formula; case; theory; remark; mean internuclear distance r of the bonds taking part in the stretch [Å]; Cartesian IFC between the bonded atoms in the bond direction [eV/Å²]; contrib. of named motion to band [%]
a-SiO₂ (4.1 OH/nm²); "band of the Si-O stretch of O bonded to Hf and Si (mixed with the Hf-O stretch of O bonded to Hf and Si; one mode per cell) at the reacting site before the step O-H* + O-HfI3* → (O)2HfI2* + HI (earlier: HfI4 binds at O-H and loses I as HI), 1.5 nm² cell"; r2SCAN+rVV10; one small patch, and a learned potential made the glass; 1.594; 27.7; 60